DFT results

Crystal & Space group & Functional & Formation energy [eV per atom] & experiment \\
\hline
selenospinel CuRh$_{2}$Se$_{4}$ & - & r2SCAN+rVV10 & -0.5 & - \\
tetragonal Ti$_{2}$Sn$_{3}$O$_{10}$ & P$\bar{4}$2$_{1}$m & r2SCAN meta-GGA & -2.4 & - \\
triclinic Ag$_{8}$PbCd$_{3}$Zn$_{12}$Ga$_{8}$S$_{32}$ & P1 & HSEsol & -0.8 & - \\
orthorhombic BaCd(SeO$_{3}$)$_{2}$ & Pnma & r2SCAN meta-GGA & -1.6 & - \\
Ni6ZnGa8 & Pm-3m & r2SCAN meta-GGA & -0.3 & - \\
monoclinic Ag$_{2}$IF·H$_{2}$O & P2$_{1}$ & r2SCAN+D4 & -0.9 & - \\
orthorhombic Ca$_{2}$Cu$_{3}$ & Cmcm & r2SCAN meta-GGA & -0.1 & - \\
rhombohedral Mn$_{12}$Ge$_{5}$ & R32 & r2SCAN meta-GGA & -0.1 & - \\
tetragonal Tl$_{2}$CdGeS$_{4}$ & I$\bar{4}$2m & r2SCAN+rVV10 & -0.6 & - \\
trigonal La$_{9}$Co$_{2}$Pb$_{3}$ & P$\bar{3}$m1 & r2SCAN meta-GGA & -0.5 & - \\
galena (PbS) & - & r2SCAN meta-GGA & -0.7 & formation enthalpy = -0.52 eV/atom (galena, 298 K) \\
rhombohedral Mo$_{31}$PO$_{48}$ & R3 & r2SCAN+U & -1.9 & - \\